Computed values

1. amorphous SiO$_{2}$ with 4.1 OH/nm², reaction O-H* + Zr(NMe2)4 → O-Zr(NMe2)3* + HNMe2 (Zr(NMe2)4 = tetrakis(dimethylamido)zirconium) at a full inhibitor layer of acetic acid (bound by AcOH + OH* → C2H3O2* + H2O; 3.4 per nm²), 1.45 nm² slab cell, gas phase at 10 Pa: transition-state theory on optB88-vdW//r²SCAN+rVV10 (remark: not checked against measurements; from a constrained structure, not a true saddle; one patch of a glass that a learned potential made; the slab has a lower form; with estimated vibrations) log10 of the first-order rate constant for reaction of the adsorbed species, in s⁻¹, at 250 °C 2.7
2. amorphous InGaZnO$_{4}$ with a low mass density of 5.24 g cm⁻³, O atom (neighbours Ga at 1.82 Å (which has 4 O), In at 2.16 Å (5 O), In at 2.19 Å (6 O); 3.47 Å from the defect) at an O vacancy holding one H (charge +1; as H on metal; the missing O was bonded to 1 In, 1 Ga and 1 Zn; nearest metals In at 2.1 Å, Zn at 2.4 Å, Ga at 3.3 Å, In at 3.5 Å and Zn at 3.7 Å): DFT (r2SCAN) (remark: not checked against measurements; a learned potential made the glass; includes a lasting rearrangement of the glass; without the cell's charged background, about 0.2 eV higher per unit of positive charge; with the core hole its sign may differ) initial-state O 1s core-level shift (CLS) from the mean O binding energy in the defect-free film -0.26 eV, initial-state O 1s core-level binding energy shift relative to the same atom in the defect-free structure -0.61 eV
3. unsupported 8-cation-layer (011) slab cleaved from ferroelectric o-HfO$_{2}$ (Pca21), polar axis ∥ c, biaxial strain ε = -1.5%, uncapped, P+ and P− faces as in the as-cut film: r²SCAN+rVV10 (remark: not checked against measurements; the film left that phase as it relaxed, and what it became depends on the search) average Bader charge per cation in cation layer 7 from the P+ surface 2.63 e, average Bader charge per cation in cation layer 8 from the P+ surface 2.60 e